MS-B86bl gives the (11-20) MnPtGe surface [P-6m2] (6.4 Å thick) a D(E) averaged from about 0.2 eV below to about 0.2 eV above E_F of 0.428 states/eV per atom, a spin polarization ratio near the Fermi energy of 0.95 % and a maximum site-projected spin moment of 4.012 μB.

DFT-LDA predicts that a film, in (10-10) orientation, of Ti6CuTe2 (~12 Å thick, indexed on the ordered crystal's axes, outermost Ti replaced by Hf) has a D(E) averaged from about 0.2 eV below to about 0.2 eV above E_F of 1.268 states/eV per atom and a maximum site-projected spin moment of 0.015 μB.